Compound, Case, Method, Remark, "Trap energy E_T − E_V for the +2/+1 transition, with E_V of 4H-SiC [eV]", Depth of the +2/+1 charge transition level below the conduction band edge of 4H-SiC [eV], "Trap energy E_T − E_V for the +2/+1 transition, with respect to the a-SiO2 valence band [eV]", Trap level (+2/+1) below E_C of a-SiO2 [eV], "Trap energy E_T − E_V for the +1/0 transition, with E_V of 4H-SiC [eV]", Depth of the +1/0 charge transition level below the conduction band edge of 4H-SiC [eV]
V_O centre in the near-interface region of the SiO2/4H-SiC(1-100) system, "0.4 Å into the amorphous SiO2 from interface 1, at a site bonded to 2 Si", HSE06, one site in one model; a metastable level; this method missed its lab check, 0.64, 2.49, 2.80, 4.67, 0.12, 3.02